rVV10 gives Sb$_{3}$AsO$_{4}$F$_{4}$ (P1, triclinic) (remark: doubtful) an electron band mass of 0.71 m0.

WC predicts that Ba2AlTaO6 (Fm-3m) has an electron band mass of 0.84 m0.

DFT (r2SCAN) gives Li2InGaS3Se (P1) an electron band mass of 0.32 m0.

GLLB-SC predicts that BaSr$_{2}$Sb$_{2}$ (P$\bar{3}$m1, trigonal) has an electron band mass of 0.41 m0.

MVS predicts that Cd$_{2}$AgAlTe$_{4}$ (I$\bar{4}$2m, tetragonal) has an electron band mass of 0.19 m0.

DFT-PBEsol gives Zn$_{4}$SSe$_{2}$Te (P3m1, trigonal) an electron band mass of 0.11 m0.

DFT (r2SCAN) gives KIrO$_{2}$ (P6$_{3}$/mmc, hexagonal) (remark: doubtful: two programs disagree under PBEsol) an electron band mass of 1.30 m0.

TASK predicts that CsRbLi4Bi2 (Pmm2) has an electron band mass of 0.26 m0.

MGGAC predicts that HfGeO$_{4}$ (P2$_{1}$2$_{1}$2, orthorhombic) has an electron band mass of 0.47 m0.

DFT (r2SCAN) predicts that Cd2MgS2Te (Imm2) has an electron band mass of 0.18 m0.

TASK gives CdAl2O4 (P-42m) an electron band mass of 0.42 m0.

DFT (r2SCAN) predicts that MgZnBe$_{2}$Se$_{4}$ (I$\bar{4}$, tetragonal) has an electron band mass of 0.40 m0.

HLE17 gives MgCd$_{2}$HgS$_{4}$ (I$\bar{4}$2m, tetragonal) an electron band mass of 0.25 m0.

DFT-PBEsol predicts that YScAlN$_{3}$ (P3m1, trigonal) (uniaxial strain ε = -1% along [0001]) (remark: doubtful: the gap is so narrow that the bands may be inverted) has an electron band mass of 0.27 m0.

hybrid DFT (HSE06) predicts that CaInAlCl$_{4}$F$_{2}$ (C2, monoclinic) (remark: doubtful) has an electron band mass of 0.67 m0.

WC predicts that BaMgBiF (P4/nmm) has an electron band mass of 0.33 m0.

TASK gives BeZnIBr3 (P1) (remark: doubtful) an electron band mass of 1.28 m0.

DFT (LDA) predicts that Tl$_{2}$SeI$_{4}$ (I4/mmm, tetragonal) has an electron band mass of 0.33 m0.

DFT (r2SCAN) gives InY$_{2}$AlN$_{4}$ (I$\bar{4}$, tetragonal) an electron band mass of 0.37 m0.

rVV10 predicts that CsVOBr3Cl (P1) (remark: doubtful) has an electron band mass of 3.62 m0.

DFT (LDA) gives La$_{2}$SrSnO$_{6}$ (R$\bar{3}$, rhombohedral) an electron band mass of 0.49 m0.

r²SCAN+D3(BJ) gives Bi$_{3}$AsO$_{4}$F$_{4}$ (P1, triclinic) an electron band mass of 0.68 m0.

r²SCAN+rVV10 predicts that BeCd$_{4}$Se$_{2}$Te$_{3}$ (Cm, monoclinic) has an electron band mass of 0.12 m0.

MGGAC gives InAlPSb (Cm, monoclinic) an electron band mass of 0.37 m0.

DFT-PBEsol predicts that LaGaSe$_{2}$ (Pmn2$_{1}$, orthorhombic) (remark: doubtful) has an electron band mass of 0.52 m0.

DFT (r2SCAN) gives BaBi$_{2}$S$_{2}$O$_{4}$ (C2, monoclinic) an electron band mass of 0.35 m0.

DFT (LDA) gives SrSnSe2 (R-3m) an electron band mass of 0.20 m0.

optB88-vdW predicts that Al$_{3}$AsSb$_{2}$ (P$\bar{4}$m2, tetragonal) has an electron band mass of 0.14 m0.

rMGGAC gives Li$_{3}$TaS$_{4}$ (P$\bar{4}$3m, cubic) (remark: doubtful) an electron band mass of 1.96 m0.

DFT-PBEsol predicts that MgZnSe$_{2}$ (P3m1, trigonal) has an electron band mass of 0.13 m0.

DFT (LDA) predicts that Ca4BiTeSBr (I-4m2) (remark: doubtful) has an electron band mass of 0.39 m0.

DFT (r2SCAN) predicts that Rb2K2OBr2 (I4/mmm) has an electron band mass of 0.40 m0.